A two-dimensional (2D) nanosheet of ordered Mo₀.₅W₀.₅STe was studied in Stillinger-Weber (force field) (remark: doubtful: the cell and its end members may not have kept one structure), where its energy of mixing from WSTe and MoSTe as such sheets equals 0.076 meV/atom.